First-principles data

| formula | space group | system | method | result |
|---|---|---|---|---|
| Co3Cr3Te2O16 | Cm, monoclinic | - | r2SCAN+U shifted to the HSE06 gap | b-axis refractive index at 589 nm 1.28; refractive index at 589 nm for light polarized along c 2.23; refractive index along the a axis at 589 nm 3.18 |
| calcite-type scandium orthoborate | R-3c, rhombohedral | B interstitial, optimal growth conditions for forming the defect | r2SCAN with HSE06 band edges | ΔHf (EF = E_VBM + Eg/2) 1.63 eV |